Task: estimate the PBEsol on HSE06 geometries result for the Hf–S complex (Hf$_\text{Si}$–S$_\text{O}$) in alpha-quartz silica (charge -1, spin 1/2, about C1 symmetry, nucleus: S with 1 Si at 2.06 Å and 1 Hf at 2.42 Å, part of the defect, 2.42 Å from the atom with the most spin) (remark: this charge is never the stable one).
Answer: C$_{Q}$(³³S) -14.3 MHz and ∫(ρ↑ − ρ↓) dV over the atom's Voronoi cell 0.116 electrons